First-principles data

formula; space group; method; remark; result
MoNiPt₆; C2/m; r²SCAN; -; magnetic moment 0.19 μB/atom
Na₄O₅W; P1̄; r²SCAN; -; "bulk/shear modulus ratio 1.45; longitudinal sound velocity 5.19 km/s; transverse sound velocity 3.11 km/s; mean acoustic wave velocity 3.44 km/s; T_Debye 449 K; minimal lattice thermal conductivity (k_min) 1.2 W/m-K"
As₄Ba₂Mg₂U; C2/m; r2SCAN+rVV10; -; "orbital-resolved DOS at EF for Ba 5d (eV⁻¹ per Ba atom) 0.063; orbital-resolved DOS at EF for U 6d (eV⁻¹ per U atom) 0.075; orbital-resolved DOS at EF for U 5f (eV⁻¹ per U atom) 1.34; orbital-resolved DOS at EF for As 4s (eV⁻¹ per As atom) 0.002; orbital-resolved DOS at EF for As 4p (eV⁻¹ per As atom) 0.067"
AlCr₃Na₄O₈; R3̄m; HSE; -; calculated VBM–CBM gap 4.97 eV
Al₁₅Tb₄Zr; R3̄m; r²SCAN; -; worst-axis ρ0λ 29.3 ×10⁻¹⁶ Ω m²
MgIrGe; P-62m; r²SCAN; -; "absorptive part of the interband relative permittivity at 0.5 eV 28; absorptive part of the interband relative permittivity at 0.75 eV 18; absorptive part of the interband relative permittivity at 1 eV 14; absorptive part of the interband relative permittivity at 1.25 eV 19; absorptive part of the interband relative permittivity at 1.5 eV 18; absorptive part of the interband relative permittivity at 2 eV 22"
PTc₃; I4̄2m; r²SCAN; metallic, and in good metals electrons carry most of the heat; "bulk/shear modulus ratio 2.75; longitudinal sound velocity 6.38 km/s; transverse sound velocity 3.16 km/s; mean acoustic wave velocity 3.54 km/s; T_Debye 442 K; minimal lattice thermal conductivity (k_min) 1.2 W/m-K"
CsPt(PO4)2; R-3; r²SCAN; -; magnetic moment 0.08 μB/atom
C₁₂H₁₄CuO₇P₂; C2/c; r2SCAN+rVV10; -; c-axis hole effective mass 15 m0
AlLaMgPt; Amm2; r²SCAN; -; "Mg-site Vzz 1.20 ×10²¹ V/m²; magnesium electric field gradient (EFG) asymmetry parameter 0.70; magnitude of e²qQ/h at the Mg site 5.78 MHz; highest zero-field quadrupole resonance frequency of the Mg nuclei 1.61 MHz; Al-site Vzz 1.34 ×10²¹ V/m²; aluminum electric field gradient (EFG) asymmetry parameter 0.44"
Ca2Ni6GeC; R-3m; r²SCAN; -; "average Ca Bader charge 1.34 e; average Ni Bader charge -0.18 e; average Ge Bader charge -0.48 e; average C Bader charge -1.09 e"
MoNbRu; P4/nmm; r²SCAN; -; "occupation n_4d per Nb atom 4.0; centre of gravity of the occupied Nb 4d states with respect to the Fermi energy -3.01 eV; occupation n_4d per Mo atom 5.2; centre of gravity of the occupied Mo 4d states with respect to the Fermi energy -2.64 eV; occupation n_4d per Ru atom 7.3; centre of gravity of the occupied Ru 4d states with respect to the Fermi energy -2.87 eV"
SrAg2Ga2; I4/mmm; r²SCAN; -; worst-axis ρ0λ 19.8 ×10⁻¹⁶ Ω m²
PtRh₅Ti₆; Immm; r²SCAN; -; "log-log slope of magnetic moment versus volume 1.62; inverse volume compressibility 205 GPa"
HfIrMgPt; F4̄3m; r²SCAN; -; "reflectance (λ = 450 nm) 34 %; reflectance (λ = 550 nm) 38 %; reflectance (λ = 633 nm) 61 %; reflectance (λ = 650 nm) 63 %"
AlBO₄Sr; Pccn; r²SCAN; -; "Sr-site Vzz 4.32 ×10²¹ V/m²; strontium electric field gradient (EFG) asymmetry parameter 0.84; magnitude of e²qQ/h at the Sr site 31.8 MHz; highest zero-field quadrupole resonance frequency of the Sr nuclei 4.99 MHz; Al-site Vzz -1.13 ×10²¹ V/m²; aluminum electric field gradient (EFG) asymmetry parameter 0.63"